Simulation summary

Formula & Space group & Method & Elastic constant C44 [GPa] \\
\hline
Mg2Cd2S3Se & P3m1 & SevenNet-l3i5 (machine-learned potential) & 14.10 \\
La$_2$FeAlO$_6$ & P4/mmm, #123 & SevenNet-l3i5 (machine-learned potential) & 99.72 \\